1. InGa7Te3Se5 [P3m1], -3% biaxial strain in the (0001) plane: LDA (remark: doubtful: the gap is so narrow that the bands may be crossed or inverted) calculated Eg^dir 0.047 eV
2. ordered Mg0.5Hg0.25Zn0.25S [Cm], +3% (010) biaxial strain: PBEsol calculated Eg^dir 1.067 eV
3. ordered PbS0.2Te0.8 [R-3m], +0.75% (11-20) biaxial strain: HSE06 calculated Eg^dir 1.099 eV
4. C4H6O2Te2 [P-1]: HSE06+D3 calculated Eg^dir 2.023 eV, directionally averaged hole effective mass (harmonic mean) 1.518 m_0
5. C6H18SSi2 [C2/c], at 8 GPa: HSE06+D3 calculated Eg^dir 5.978 eV
6. RuCu2O2F4 [C2/m]: HSE06 calculated Eg^dir 1.561 eV, median photon energy of the optical transitions 2.137 eV
7. AgPS [Pnma]: HSE06 calculated Eg^dir 1.033 eV
8. ordered PbCd2Se1.5Te1.5 [Cm], under 3 GPa pressure: B3PW91 calculated Eg^dir 2.083 eV
9. silver(I) tricyanomethanide [Ima2], -0.8% (010) biaxial strain: PBEsol+D3(BJ) calculated Eg^dir 3.288 eV
10. sodium aurate [Cmcm], +3% axial strain along [010] at fixed cross-section: r2SCAN calculated Eg^dir 1.937 eV
11. Cd2Zn4S2TeSe3 [Cm], -2% uniaxial strain along [001]: HSE06 calculated Eg^dir 1.854 eV, strain energy 2.231 meV/atom, σ (uniaxial, tension positive) -1.325 GPa
12. FePb2C6N6 [P-3]: HISS calculated Eg^dir 5.329 eV